W2C in P-31m, Cd migration by the vacancy mechanism, on W's site, paired with a vacancy of W by r2SCAN => net atomic charge of Cd from Bader analysis, lowest-energy state 0.51 e, m_Cd, lowest-energy state 0 Bohr magnetons, relaxation volume Ω_rel of the lowest-energy state -1.0 Å3, shortest Cd-C distance in the lowest-energy state 2.35 Å, shortest Cd-W distance in the lowest-energy state 2.73 Å
indium gallium zinc oxide in P2/m, no. 10, nearest-neighbor W_In–Li_Zn pair, Ga and Zn ordered in rows, charge 0, spin 1, on the In site with 6 O at a mean 2.19 Å, about C1 symmetry, nucleus: In with 6 O at 2.15 to 2.25 Å, 3.3 Å from the atom with the most spin by PBEsol on HSE06 geometries (remark: sensitive to the k-mesh; the isotropic part lacks core polarization) => isotropic hyperfine coupling constant a_iso for ¹¹⁵In 497 MHz, ¹¹⁵In anisotropic HF coupling A_aniso (A∥ = A_iso + 2A_aniso) 2.88 MHz
gallium aluminum nitride (GaAl₇N₈) in Cm, no. 8, Nb_Al, ordered alloy, Wyckoff position 4b, coordinated by 4 N at an average distance of 1.89 Å by HSE06 (remark: a charge may not be stable) => lowest charge state that is stable -1 e
Al₂O₃/GaSb(001) stack (Ga-terminated substrate), O atom (bonded to 3 Al at 1.74 to 2.00 Å; 5.4 Å into the amorphous Al2O3 from the interface) in a stack by HSE06 ΔSCF (remark: atoms' shifts narrowly missed their lab check; one small model of the interface) => O 1s core-electron binding energy shift (ΔCEBE), with the a-Al₂O₃ interior average set to zero 0.04 eV
β-Si₃N₄ (0001) slab, Si-H coverage 6.0 nm⁻² and NH coverage 6.0 nm⁻², etch step (*N)2(*NH)SiH + HF(g) + HF(g) → (*N)(*NH)SiHF + *NH + HF(g) (HF breaking the Si-N back bond (to *N), with a second HF as the proton's relay), A_cell = 1.50 nm² by rev-vdW-DF2//r²SCAN+rVV10 (remark: not checked against measurements; a better way to the gas may need less) => desorption energy of the gas-phase product 0.36 eV
zircon-type hafnium(IV) silicate, Ti_Hf, spin magnetic moments of 1 and 0 μB in charge states +1 and 0, respectively by HSE06 (remark: such energies were too low in their lab check) => Eem^vert (e⁻ capture, initial q = +1) 5.57 eV, vertical valence-band-to-defect transition energy, initial charge +1 1.68 eV
amorphous phase of Al₃O₃N, reaction Al-O + NH3 → Al-NH2 + H-O of one molecule with one Al-O bond, one typical 1.86 Å Al–O bond, bonded neighbours: 5 O and 1 N for the target Al, 3 Al for the outgoing O, whose back-bonds lie at 129° and 140° to the bond by PBE0-D3(BJ) on r²SCAN+rVV10 geometries (remark: not checked against measurements; a learned potential made the glass; other bonds change too; the search is unsure in glasses with a metal; includes a lasting rearrangement of the glass) => initial-state energy (molecule next to the bond) referenced to the free gas and the bare glass 2.08 eV
HCO(a) → CO(a) + H(a) on the Ir(100) facet by rev-vdW-DF2 (remark: the saddle is mainly another motion than the bond's breaking) => dTS(C-H), breaking bond 1.17 Å, imaginary frequency of the transition state (magnitude, rigid slab) 125 cm⁻¹, net Bader charge on the adsorbate in the activated complex -0.11 e, change in forward activation energy on including zero-point energy -0.08 eV
reaction MoCp2Cl2(g) + SiH4(g) → Mo(s) + 2 CpH(g) + SiCl2(g) + H2(g) by ωB97M(2) with measured sublimation enthalpies (remark: the same calculation in ωB97M-V missed its lab check) => reaction enthalpy ΔH at T = 298 K 1.18 eV
O_i near the Al₂SiO₅/GaN(0001) interface, 5.4 Å into the GaN from interface 2, the N face, (000-1), of GaN against Al2SiO5, bonded to 4 Ga at charge +2, bonded to 3 Ga at charge -2 by r2SCAN (remark: one site in one model; includes a wider rearrangement of the stack; the defect moves or rebonds away from this site; the same calculation in HSE06 missed its lab check) => +2/+1 trap level above the GaN valence band edge 0.97 eV, +1/0 trap level above the GaN valence band edge 1.08 eV
AlCl₃* → AlCl₂* + Cl* on Al/Cu-terminated θ-CuAl₂(101) by rev-vdW-DF2 (remark: this method puts whole depositions too far uphill) => ΔE_rxn (species adsorbed separately) 0.02 eV
a free-standing (111) film of 6 cation layers cut from polar orthorhombic (Pca21) Hf0.5Zr0.5O2, polar axis c, Hf and Zr in alternate planes, with 1 × (OH⁻ added on the positive face and H⁺ added on the negative face), doped with 1 La for Hf and 1 interstitial H per 45 Å² cell, dopants in the outermost cation layer at the polarization's negative face by r²SCAN on r²SCAN+rVV10 geometries (remark: the same calculation in r2SCAN+rVV10 missed its lab check) => E_seg(La) relative to mid-slab sites (negative if the segregated site is preferred) -2.291 eV per La
gaseous W(NH2NH)(OH)F4 by ωB97X-D3(BJ) => net dipole moment 5.19 D
HfO₂:(Y,Mo) in the polar Pca2₁ phase, on 12.5% and 6.25% of cation sites respectively, 0 GPa, Hf₂₆Y₄Mo₂O₆₄ quasirandom supercell, single configuration by LDA => mean static dielectric constant at fixed strain 23.1, static dielectric tensor component ε11 at fixed strain, with 1 along the long axis a 19.8, strain-clamped static dielectric constant εbb 25.8, κ along the polar axis c (static, fixed strain) 23.5
hydrogen-terminated germanium (111) with one Ge-H bond per top-layer atom, etch step (*Ge)GeHF2 → *GeF + GeHF(g) (GeHF leaving), A_cell = 1.25 nm² by r²SCAN+rVV10 (remark: its k-points omit Γ, so the gap may be too wide) => slab HOMO energy vs. vacuum before the reaction step -5.08 eV, E_LUMO (slab, before reaction, vs. vacuum) -3.59 eV, slab HOMO energy vs. vacuum after reaction, with any gas-phase product removed -4.99 eV, lowest unoccupied eigenvalue of the reacted slab, referenced to the vacuum level, with no gas-phase products present -3.51 eV
hafnium zirconate in Pc, no. 7, S_O, O site, 2 Hf + 1 Zr neighbours at a mean 2.11 Å, net moment 0 μB at charge +4 and 1 μB at charge +3, metastable form at charge +4 by DD-r²SCAN (remark: it has rearranged away from the named sites; one charge is never the lowest (negative U); such values missed their lab check) => Eem^vert (e⁻ capture, initial q = +4) 2.31 eV
Cu substituting for Ir at the coincidence interface of IrAl(110) with Ta-terminated WC-type TaN(0001), substituting on the most open Ir site, one solute atom per 1.14 nm², matched at 9:16 surface cells, rotated by 5.9°, TaN strained by -0.4% and -4.2% by r2SCAN (remark: not checked against measurements; an idealized interface, with no sites tried inside the TaN) => impurity segregation energy with respect to a substitutional lattice site in bulk IrAl (negative if bound) 0.62 eV
C on O's site near the interface of amorphous SiO2 on amorphous InGaZnO4 (model 2), 1.9 Å into the amorphous InGaZnO4 from interface 1 by r2SCAN (remark: one site in one model; one charge is only metastable; the glass itself may hold the carrier; includes a wider rearrangement of the stack; an unsure charge correction; the same calculation in HSE06 missed its lab check) => +6/+4 CTL referenced to the VBM of amorphous InGaZnO₄ 2.51 eV
beta-gallium sesquioxide, nearest-neighbor Cl_O–Be_Ga pair, charge +1, spin 1/2, on the Ga site with 4 O at a mean 1.84 Å and the O site with 3 Ga at a mean 1.91 Å, about C1 symmetry, nucleus: Cl with 1 Be at 2.15 Å and 2 Ga at 2.36 to 2.40 Å, part of the defect, 2.89 Å from the atom with the most spin by PBEsol on HSE06 geometries (remark: the isotropic part lacks core polarization; in a test radical the isotropic part was over 25% off the all-electron value) => isotropic part of the ³⁵Cl hyperfine interaction 3.25 MHz, A_aniso(³⁵Cl) (A∥ = A_iso + 2A_aniso) 7.13 MHz
intermediate in the aqueous cleavage of the Si-O bond of Si(OH)-O at a corner of the cube Si8O12, whose other corners bear H (a cluster model of SiO2) by HF2⁻, 3 further explicit waters, etchant at 1 mol/L, associative path; at this point: adduct by B3LYP-D4/C-PCM => silicon–oxygen separation along the bond to the leaving group 1.679 Å, interatomic distance between Si and F in the new bond 1.748 Å, ∠(new ligand–central atom–leaving group) 89 °
amorphous In-Ga-Zn-O (In:Ga:Zn = 3:1:1), nearest metal to an H on metal at an O vacancy holding two H (charge +2) by r²SCAN ΔSCF (remark: not checked against measurements; a learned potential made the glass; without the cell's charged background, about 0.2 eV higher per unit of positive charge) => site-averaged In 3d CLS (4 In sites, site BE minus mean In BE in the defect-free film) 0.17 eV, In 3d BE shift vs. the defect-free film's In mean (lowest of 4 In sites) -0.05 eV, maximum ΔEB(In 3d) over 4 In-occupied sites, referenced to the mean for In in the defect-free film 0.51 eV
magnesium monoxide, nearest-neighbor Sc_Mg–Sc_Mg pair, charge 0, spin 1, about D2h symmetry, nucleus: O with 4 Mg at 2.00 to 2.15 Å and 2 Sc at 2.17 Å, 2.17 Å from the atom with the most spin, mean of 2 alike by r²SCAN on HSE06 geometries => ¹⁷O NQCC 0.92 MHz, ∫(ρ↑ − ρ↓) dV over the atom's Voronoi cell 0.077 electrons
elemental ruthenium in Fm-3m, no. 225, (110) equi-biaxial tensile straining with free Poisson relaxation perpendicular to the plane by r2SCAN (remark: past the first instability in r2SCAN) => lowest phonon frequency at 4% biaxial strain (small-supercell wavevectors, translational modes excluded, negative if imaginary) -2.30 THz, lowest phonon frequency at 8% biaxial strain (small-supercell wavevectors, translational modes excluded, negative if imaginary) -4.66 THz, lowest phonon frequency at 12% biaxial strain (small-supercell wavevectors, translational modes excluded, negative if imaginary) -5.71 THz
transition state of the gas-phase silylation Ir(acac)(cod) + SiH2Cl2 → Ir(SiHCl2)(cod) + Hacac, singlet path, step 2 of 2; Hacac: acetylacetone (enol), acac: acetylacetonate, cod: 1,5-cyclooctadiene by ωB97X-D3(BJ) => r(H–O) for the bond made in the reaction 1.56 Å, Mayer bond order of the H–O bond formed in the reaction 0.09
pentatitanium trisilicide in P6₃/mcm, no. 193, Nᵢ diffusion, ∥ [001], fastest axis by RPBE + harmonic transition-state theory on rescaled r²SCAN geometries and vibrations (remark: not checked against measurements) => log₁₀ D (D in m²/s) at 100 °C -44.5, log₁₀ D (D in m²/s) at 400 °C -27.5, log₁₀ D (D in m²/s) at 800 °C -19.6, effective activation energy of diffusivity, −kB d(ln D)/d(1/T), at 400 °C 2.83 eV, common logarithm of the diffusion frequency factor D₀ in m²/s at 400 °C -6.3
RhCl₃ + SiHCl₃ → Rh(SiCl₃)Cl₂ + HCl (silylation, gas phase) by ωB97X-D3(BJ) (remark: a ground state's spin is unsure) => R_Rh–Cl (reacting bond in reactant 1) 2.16 Å, Mayer bond order (MBO) of the reactive Rh–Cl bond in the first reactant 1.09, q_Hirshfeld(Rh) in the first reactant 0.47 e
amorphous gallium zinc oxide with an atomic Ga:Zn ratio of 2:1, O atom (bonded to 2 Ga and 1 Zn; 3.72 Å from the defect) at interstitial H (charge +1; as a hydroxyl; nearest metals Ga at 2.4 Å, Ga at 2.5 Å, Zn at 2.5 Å, Ga at 2.6 Å and Ga at 3.4 Å) by LAK on r²SCAN geometries (remark: such values missed their lab check; a learned potential made the glass; includes a lasting rearrangement of the glass) => ¹⁷O quadrupole coupling C_Q (eQV_zz/h) -4.95 MHz
borophosphosilicate glass (Si₂₈B₆P₄O₇₅, B:P:Si = 3:2:14), reaction Si-O + HBr → Si-Br + H-O of one molecule with one Si-O bond, at one 1.62 Å bond selected for a low transition-state energy, attacked Si coordinated by 4 O, leaving O by 1 B and 1 Si, Si–O–B angle 123° by r²SCAN+rVV10 (remark: the glass is a bond-switching model) => ZPE correction to the energy of the unreacted molecule next to the bond (relative to the free gas and bare glass) 0.05 eV
amorphous SiO₂ with OH (rearranged, 2.8 HF adsorbed per nm²), 1.45 nm² slab cell by r²SCAN+rVV10 (remark: a rebuilt layer, which a real surface needn't reach; one patch of a glass that a learned potential made) => E_CBM − E_vac for the slab's top half -2.07 eV
a shorted capacitor of polar (Pca21) HfO2 (001) between O-ended RuO2(100) electrodes, 8 cation planes thick, rutile RuO2 strained to fit the film, abrupt single-domain model, polarization counted from cubic fluorite, polarized from bottom to top, with one O moved from the film's outermost layer into the electrode at the bottom interface, one per 79 Å², neutral cell, planes counted from the interface that the polarization points away from by r²SCAN+rVV10 (remark: not checked against measurements; an electrode reconstructed) => local band energy relative to EF in cation plane 1, with the defect minus without -0.13 eV, local band energy relative to EF in cation plane 2, with the defect minus without -0.21 eV, local band energy relative to EF in cation plane 3, with the defect minus without -0.40 eV, local band energy relative to EF in cation plane 4, with the defect minus without -0.33 eV, local band energy relative to EF in cation plane 5, with the defect minus without -0.27 eV, local band energy relative to EF in cation plane 6, with the defect minus without -0.20 eV
molybdenum monocarbide in P-6m2, no. 187, Mn diffusing by the vacancy mechanism, C-site substitutional–vacancy pair, vacancy also on the C site by RPBE on r²SCAN geometries (remark: not checked against measurements) => vacancy–solute binding energy, positive for attraction 0.26 eV
ruthenium monosilicide in Pm-3m, no. 221, Beᵢ by RPBE on r²SCAN geometries (remark: not checked against measurements) => dissolution energy of Be, referenced to bulk Be 3.58 eV